At the DFT-HSE06 level, a (11-1)-oriented surface of ordered CuAlTe1.5S0.5 (space group C2, monoclinic) (CuAlTeS-terminated, with Al beneath, from the bulk band edges) shows an E_vac − E_VBM of 5.5 eV. At the r²SCAN with HSE06 band edges level, O vacancy in Bi2WO6 (space group Aea2) (site 8b at 0.23 0.25 0.71, in the growth that favours it most) (remark: further charges may be stable; By its imaginary polar vibration the perfect crystal would distort at 0 K, and these numbers are for the undistorted form) shows a formation energy (charge +2, Fermi level at VBM) of -3.92 eV, a formation energy (charge +1, Fermi level at VBM) of -0.99 eV and a formation energy (charge 0, Fermi level at VBM) of 1.54 eV. According to r²SCAN with HSE06 band edges, Cr on Sc's site in Sc4In2O9 (space group P-3c1) (site 4d at 1/3 2/3 0.31) has a (0/−) CTL above the VBM of 4.94 eV and a (0/−) CTL below the CBM of 0.49 eV. According to DFT-HSE06, the (001) surface of RhAsS (space group Pca21) (ending in S over Rh, from the bulk band edges) has an EA of 3.9 eV. At the r²SCAN with HSE06 band edges level, O vacancy in NaNdTiO4 (space group P4/nmm) (site 2c at 0.25 0.25 0.91) (remark: The perfect crystal gains by a distortion that a defect or a carrier set off in another calculation, so it is probably unstable at 0 K, and these numbers are for the undistorted form; 4f levels left out) shows a (2+/+) CTL above the VBM of 3.55 eV, a (2+/+) CTL below the CBM of 0.73 eV, a (+/0) CTL above the VBM of 3.75 eV and a (+/0) CTL below the CBM of 0.53 eV. According to DFT-HSE06, a substitutional zirconium impurity at the yttrium site in Sr2YAg5S6 (space group C2/m, monoclinic) (remark: further charges may be stable) has a (+/0) CTL above the VBM of 1.67 eV and a (+/0) CTL below the CBM of 0.63 eV. At the r²SCAN+rVV10 level, the (100) surface of Sr5Cd2Sb5F (space group Cmcm) (ending in Sr5Cd2Sb5F over Sr5Cd2Sb5F) shows an outward relaxation of surface Cd atoms relative to the slab center of -0.11 Å and an outward relaxation of surface F atoms relative to the slab center of -0.26 Å. According to DFT-HSE06, a substitutional nitrogen impurity at the oxygen site in Ca2MgWO6 (space group P2_1/c, monoclinic) (4e site (0.26, 0.72, 0.45)) (remark: further charges may be stable) has a (3+/2+) CTL above the VBM of 1.31 eV, a (3+/2+) CTL below the CBM of 3.54 eV, a (2+/−) CTL above the VBM of 2.01 eV and a (2+/−) CTL below the CBM of 2.84 eV. According to DFT-HSE06, a substitutional sulfur impurity at the nitrogen site in Zr2N2Se (space group P6_3/mmc, hexagonal) has a (+/0) CTL above the VBM of 1.14 eV and a (+/0) CTL below the CBM of 0.01 eV. According to DFT-HSE06, a (010)-oriented surface of ordered Hg0.5Cd0.5Te (space group Cm, monoclinic) (HgCdTe2-terminated, with HgCdTe2 beneath, from the bulk band edges) has an EA of 4.7 eV. According to r²SCAN with HSE06 band edges, Zn vacancy in ZnAl2S4 (space group Fd-3m) (in the growth that favours it most) has a ΔHf (EF = E_VBM + Eg/2) of 0.56 eV. According to DFT-HSE06, a pair made of a substitutional silicon impurity at the hafnium site and a substitutional magnesium impurity at the hafnium site in ordered Hf0.5Zr0.5O2 (space group Pc, monoclinic) (modeled as an ordered alloy) (remark: the host may rearrange around Mg_Hf–Si_Hf(0); the host may rearrange around Mg_Hf(0)) has an association energy (positive means attraction) for neutral defects of 1.79 eV.